{"compound": "amorphous HfO2 surface bearing 6.7 OH groups per nm²", "system": "reaction Ru(dmpd)2 → Ru(dmpd)* + dmpd* (Ru(dmpd)2 = bis(2,4-dimethylpentadienyl)ruthenium), in-plane cell area 1.19 nm²", "method": "optB88-vdW//r²SCAN+rVV10", "remark": "r2SCAN+rVV10 missed its lab check on barriers; a lower path may exist; crowded by its periodic images; one patch of a glass that a learned potential made; other bonds change too; the saddle may be that of another motion", "transition-state energy relative to the adsorbed state [eV]": 2.91, "apparent activation energy relative to the separated reactants [eV]": 1.32}
{"compound": "decomposition of surface-bound CHOH to surface-bound COH and hydrogen adatom on Ru(10-15)", "method": "optB88-vdW//rev-vdW-DF2", "remark": "not checked against measurements", "surface reaction energy ΔE, each adsorbate in its own cell [eV]": -0.43}
{"compound": "amorphous InGaZnO4 of low density (4.75 g/cm³)", "system": "O atom (bonded to 1 In, 1 Ga and 1 Zn; 2.70 Å from the defect) at an O vacancy holding one H (charge +1; as H on metal; the missing O was bonded to 1 In and 2 Ga; nearest metals In at 2.0 Å, Ga at 2.7 Å, Ga at 2.9 Å, Zn at 3.2 Å and Zn at 3.3 Å)", "method": "DFT (r2SCAN)", "remark": "such values missed their lab check; a learned potential made the glass; includes a lasting rearrangement of the glass", "¹⁷O quadrupolar coupling constant C_Q [MHz]": 5.50, "EFG asymmetry parameter η": 0.23}
{"compound": "amorphous In-Ga-Zn oxide (In:Ga:Zn = 1:3:6)", "system": "O atom (bonded to 1 In, 1 Ga and 2 Zn at 1.85 to 2.12 Å), defect-free, quenched sample 2", "method": "LAK on r²SCAN geometries", "remark": "such values missed their lab check; a learned potential made the glass", "¹⁷O quadrupolar coupling constant C_Q [MHz]": 2.06}
{"compound": "bare (110) face of tungsten", "system": "reaction [C2H5S]* + HfCp(NMe2)3 → NMe2* + [C2H5S]Hf(C5H5)(NMe2)2 (HfCp(NMe2)3 = (cyclopentadienyl)tris(dimethylamido)hafnium) at a full inhibitor layer of diethyl sulfide (bound by Et2S → C2H5S* + C2H5*; 2.7 per nm²), 1.48 nm² slab cell, gas phase at 10 Pa", "method": "transition-state theory on r²SCAN+rVV10", "remark": "not checked against measurements; from a constrained structure, not a true saddle; with estimated vibrations", "log10 of the first-order pre-exponential factor for reaction of the adsorbed species in s⁻¹ at 250 °C": 8.2, "log10(k/s⁻¹) from the adsorbed state at 250 °C": -15.7}
{"compound": "gaseous ZrCp2F2", "method": "PBE0-D3(BJ)", "electric dipole moment [D]": 3.09, "HOMO eigenvalue [eV]": -6.97, "calculated HOMO-LUMO energy gap [eV]": 6.09, "zero-point vibrational correction [kJ/mol]": 455.2, "S⦵(298 K) [J/(mol K)]": 456, "harmonic frequency of the strongest IR band [cm-1]": 822}
{"compound": "Si dangling bond with mixed back-bonding (two C, one N) near nitrided-SiO2-covered 4H-SiC(11-20)", "system": "0.6 Å into the 4H-SiC from interface 1, total charge 0, reaction: Si-H → bare Si + H in a nearby bond", "method": "HSE06 + transition-state theory with a kT/h prefactor", "remark": "one path at one site in one model; the bonds that change differ from those named; this method missed its lab check", "log10(k_forward [s⁻¹]), ZPE included, at 125 °C": -27.5, "log10(k_forward [s⁻¹]), ZPE included, at 400 °C": -10.8, "log10(k_reverse [s⁻¹]) at 125 °C, incl. ZPE": 6.4, "log10(k_reverse [s⁻¹]) at 400 °C, incl. ZPE": 9.3}
{"compound": "a free-standing (101) film of 8 cation layers cut from polar orthorhombic (Pca21) ZrO2", "system": "polar axis c, with 2 × (O replaced by 2 F) on each face per 37 Å² cell", "method": "one-shot HSE06 on r²SCAN+rVV10 orbitals and geometries", "remark": "not checked against measurements", "ΔE_bulk of the parent phase relative to the m-phase (P21/c) [meV per cation]": 62.4}